SevenNet-0 (machine-learned potential) predicts that the (100) facet of rutile stannic oxide (4.8 Å thick film) has a surface energy of 1.0 J/m2. MACE-MPA-0 (machine-learned potential) predicts that the (11-20) facet of Cd2SeTe (space group P3m1, trigonal) (6.7 Å thick film) has a surface energy of 0.2 J/m2. r2SCAN predicts that the (10-10) facet of Nb2AlC MAX phase (5.4 Å thick film) (remark: doubtful: it includes the strain energy of another functional's geometry) has a surface energy of 2.7 J/m2. PBE gives the (010) facet of Cd4SeTe3 (space group Cm, monoclinic) (6.9 Å thick film) a surface energy of 0.2 J/m2. PBE gives the (100) facet of iron(II) chloride (space group P42/mnm, tetragonal) (8.9 Å thick film) (remark: not the ground state) a surface energy of 0.0 J/m2. r2SCAN+rVV10 gives the (110) facet of Ru2PtNi2Al5 (space group P4/mmm, tetragonal) (8.5 Å thick film) (remark: doubtful: it includes the strain energy of another functional's geometry) a surface energy of 2.1 J/m2. PBEsol predicts that the (100) facet of PdSeS (space group P212121, orthorhombic) (8.4 Å thick film) has a surface energy of 0.7 J/m2. r2SCAN gives the (100) facet of Pt2Mo-type VNi2 (5.0 Å thick film) a surface energy of 2.9 J/m2. r2SCAN gives the (101) facet of PdPb2 (space group I4/mcm, tetragonal) (4.4 Å thick film) (remark: doubtful: it includes the strain energy of another functional's geometry) a surface energy of 0.5 J/m2. MACE-MPA-0 (machine-learned potential) gives the (10-10) surface of AlVC2 (space group P63mc) (8.6 Å film) a surface energy of 1.7 J/m2. PET-OMat-S (machine-learned potential) gives the (110) surface of rock-salt AlAs (space group Fm-3m) (13.0 Å film) a surface energy of 0.7 J/m2. LAK gives the (0001) facet of trigonal tellurium (17.9 Å thick film) (remark: doubtful: it includes the strain energy of another functional's geometry) a surface energy of 0.5 J/m2. PBE+D3(BJ) predicts that the (001) surface of K3Cl2Br (space group Immm) (6.9 Å film) has a surface energy of 0.5 J/m2. PBEsol gives the (111) facet of L12 Fe3Pd (8.5 Å thick film) a surface energy of 2.2 J/m2. PBE predicts that the (100) facet of VOTe (space group Cmmm, orthorhombic) (6.4 Å thick film) has a surface energy of 0.1 J/m2. AM05 predicts that the (111) facet of Cu3Ni (space group Pm-3m, cubic) (8.2 Å thick film) has a surface energy of 2.2 J/m2. PET-OMat-S (machine-learned potential) gives the (010) facet of TiPtSi (space group Pnma, orthorhombic) (7.6 Å thick film) a surface energy of 2.1 J/m2. MACE-MPA-0 (machine-learned potential) gives the (110) facet of MnCoPdNi (space group Pmm2, orthorhombic) (8.5 Å thick film) a surface energy of 1.5 J/m2. PBEsol predicts that the (110) surface of TiVMnCo (space group P4mm) (6.2 Å film) (remark: doubtful: it includes the strain energy of another functional's geometry) has a surface energy of 2.9 J/m2. PBE predicts that the (11-20) facet of In3PSb2 (space group P3m1, trigonal) (4.5 Å thick film) (remark: doubtful: it includes the strain energy of another functional's geometry) has a surface energy of 0.3 J/m2. PBE gives the (110) facet of chalcopyrite zinc tin phosphide (space group I-42d, tetragonal) (5.9 Å thick film) (remark: doubtful: it includes the strain energy of another functional's geometry) a surface energy of 0.8 J/m2. PET-OMAD-S (machine-learned potential) gives the (110) surface of HfZrC2 (space group P4/mmm) (4.6 Å film) a surface energy of 1.8 J/m2. MACE-MPA-0 (machine-learned potential) gives the (001) surface of TaMo2 (space group Cmcm) (6.7 Å film) a surface energy of 2.9 J/m2. SevenNet-l3i5 (machine-learned potential) predicts that the (110) surface of TiW6 (space group C2/m) (4.3 Å film) has a surface energy of 4.1 J/m2. PBE predicts that the (001) facet of FeB-type titanium monosilicide (space group Pnma, orthorhombic) (7.4 Å thick film) (remark: doubtful: it includes the strain energy of another functional's geometry) has a surface energy of 2.4 J/m2. PBE predicts that the (010) facet of HfTiCSi (space group Pmc21, orthorhombic) (14.4 Å thick film) has a surface energy of 1.9 J/m2. PBE gives the (11-20) facet of TaNbN2 (space group P-6m2, hexagonal) (7.4 Å thick film) (remark: doubtful: it includes the strain energy of another functional's geometry) a surface energy of 2.8 J/m2. PBE predicts that the (100) facet of RuAl2 (space group I4/mmm, tetragonal) (15.6 Å thick film) (remark: doubtful: it includes the strain energy of another functional's geometry) has a surface energy of 2.4 J/m2. PBE gives the (001) surface of Mn2CoO3 (space group Immm) (17.8 Å film) (remark: doubtful: it includes the strain energy of another functional's geometry) a surface energy of 1.4 J/m2. PBEsol predicts that the (11-20) facet of In4NAs3 (space group R3m, rhombohedral) (8.1 Å thick film) (remark: doubtful: it includes the strain energy of another functional's geometry) has a surface energy of 0.4 J/m2. r2SCAN+D4 predicts that the (11-20) facet of CuPt-ordered InGaSb2 (11.2 Å thick film) (remark: doubtful: it includes the strain energy of another functional's geometry) has a surface energy of 0.6 J/m2. LDA gives the (11-20) facet of copper indium sulfide (space group P63/mmc, hexagonal) (9.8 Å thick film) (remark: doubtful: it includes the strain energy of another functional's geometry) a surface energy of 0.6 J/m2.